Task: estimate the DFT-r2SCAN result for Mo2NiP (molybdenum nickel phosphide) (P21/m, No. 11).
Answer: E_f -0.3 eV per atom

Q: What does G₀W₀@r²SCAN give for MgCd2Se3 (magnesium cadmium selenide) (Imm2, No. 44) (start: r²SCAN)?
A: The minimum direct G0W0 band gap (r2SCAN starting point) is 2.53 eV and the minimum direct gap minus fundamental gap from G0W0 on top of r2SCAN is 0.00 eV.

Task: estimate the r²SCAN+U result for ScVO3 (Pnma).
Answer: formation energy of a surface O vacancy 4.72 eV

Task: estimate the the study of a defect (r²SCAN, along one configuration coordinate) result for a substitutional magnesium impurity at the scandium site (Mg_Sc) in wolframite-type scandium tantalate (P2/c, No. 13).
Answer: Huang–Rhys parameter S of the defect center 23.8 and width of the acceptor-related luminescence band at room temperature 0.716 eV

Q: What does DFT-r2SCAN give for Sc3RhSi3 (scandium rhodium silicide) (Pnma, No. 62)?
A: The shear modulus G is 81 GPa and the Young's modulus of elasticity is 201 GPa.

Task: estimate the DFT-r2SCAN result for the (211) face of Mg4Ir7Ge6 (magnesium iridium germanide) (Im-3m, No. 229).
Answer: vacuum work function 4.3 eV

Task: estimate the DFT-r2SCAN result for a (111)-oriented Cr3Si-type Nb3Pt surface.
Answer: surface energy γ 2.6 J/m2

Task: estimate the DFT-HSE06 result for Gd3BiO4Br4 (Amm2).
Answer: theoretical direct gap E_g^dir 4.86 eV and theoretical band-gap energy (incl. SOC) 4.36 eV